DFT results

compound & symmetry & method & remark & result \\
\hline
Mg2CdIn & I4/mmm & r²SCAN & - & hyperbolic bandwidth 0.00 eV; chroma 2; L* 93; CIELAB red–green component -1; yellowness (b*) -1; minimum plasma energy over polarizations 8.83 eV \\
Li4BN2(N3) & Cmmm & HSE06 & - & static dielectric constant 5.6 \\
Li2ZnSi & P63/mmc & r2SCAN+rVV10 & - & max. eigenvalue of the ωp tensor 3.48 eV; plasma frequency spread Δωp (max − min) 1.70 eV \\
Al2BaGe2O8 & R-3 & r²SCAN & - & formation energy -2.67 eV per atom \\
CsPbSb & Imm2 & r2SCAN+rVV10 & - & Debye velocity vD 1.30 km s⁻¹; max. P-wave velocity VP over all directions 2.18 km s⁻¹; min. single-crystal sound speed (all directions) 1.01 km s⁻¹; characteristic acoustic impedance of the polycrystalline material 12.6 MRayl; amorphous limit of the lattice thermal conductivity at 300 K from the Cahill model 0.20 W/mK \\
HfTiH3 & Cmme & r²SCAN & the magnetic order is undecided & magnetic moment 0.09 Bohr magnetons per atom \\
AlNa3O8P2 & C2/c & r2SCAN, of the electrons alone, at long wavelengths & - & refractive index 1.583; refractive index anisotropy (Δn) 0.018 \\
Li2Tl5Tm & P4/mmm & r²SCAN & 4f levels left out & calculated E_gap 0.00 eV \\